At the r2SCAN meta-GGA level, Al-site Mg in IrAl intermetallic (space group #221) shows a QTAIM atomic charge q(Mg) of 1.64 e, a Mg magnetic moment of 0 μ_B, a relaxation volume of 1.2 Å³, a d_min(Mg-Ir) of 2.64 angstrom and a d_min(Mg-Al) of 2.97 angstrom.

According to r2SCAN meta-GGA, an extra Mg atom in amorphous TaB2 (relaxed from the largest voids, mean over sites) (remark: a learned potential made the glass) has a q_Bader(Mg) at the lowest-barrier saddle point of 1.60 e, a volume assigned to magnesium by Bader partitioning at the transition state of the lowest-activation-energy hop of 4.7 Å³, a magnetic moment of Mg at the easiest hop's saddle of 0 μ_B and a NN distance of Mg (saddle point, lowest-barrier hop) of 2.13 angstrom.

According to r2SCAN meta-GGA, a defect pair of Al-site Mg and Al-site Ga in w-aluminum nitride (charge -1, atom: Mg with 4 N at 2.01 to 2.05 Å, part of the defect) has a net Bader charge on Mg in the ground state of 1.61 e.

According to r2SCAN on r2SCAN+rVV10 geometries, a Mg atom (in C10H8Mg; bonded to 7 C, and to 3 Ta of the surface) of reacted MgCp2 (split into C10H8Mg (on Ta) and 2 × H (on Ta)) on clean Ta(110) (coverage 0.81 per nm²) (remark: other products may be lower) has a net Bader charge of the magnesium atom in the ground state of 1.56 e, a Bader charge on core-ionised Mg, counting the hole's positive charge of 1.22 e and a change in adsorbate Bader electron population from the ground state to the core-hole state (overestimates electron transfer) of 1.34.

According to r2SCAN meta-GGA, amorphous W36Si14N50 with one added Mg atom (relaxed from the largest voids, mean over sites) (remark: a learned potential made the glass) has a q_Bader(Mg) at the lowest-barrier saddle point of 1.70 e, a volume assigned to magnesium by Bader partitioning at the transition state of the lowest-activation-energy hop of 5.5 Å³, a magnetic moment of Mg at the easiest hop's saddle of 0 μ_B and a NN distance of Mg (saddle point, lowest-barrier hop) of 2.00 angstrom.

According to r2SCAN meta-GGA, a defect pair of Si-site Mg and C-site F in 4H-silicon carbide (4H polytype, charge -1, on the C site with 4 Si at 1.89 Å and the Si site with 4 C at 1.89 to 1.90 Å, atom: Mg with 1 F at 1.90 Å and 3 C at 2.06 Å, part of the defect) has a net Bader charge on Mg in the ground state of 1.58 e.

According to r2SCAN meta-GGA, a defect pair of B-site Si and B-site Mg in h-boron nitride (space group #194) (at the measured lattice, charge 0, atom: Mg with 4 N at 1.89 to 2.30 Å, part of the defect) has a net Bader charge on Mg in the ground state of 1.62 e.

According to r2SCAN meta-GGA, Mg hopping between interstitial positions in vanadium nitride (VN) (space group #187) has a QB(Mg, TS) from Bader charge analysis of 1.60 e, a local magnetic moment on Mg in the transition state of 0 μ_B, a saddle-point relaxation volume of 17.9 Å³, a d_min(Mg-N) at the TS of 1.82 angstrom and a d_min(Mg-V) at the TS of 2.05 angstrom.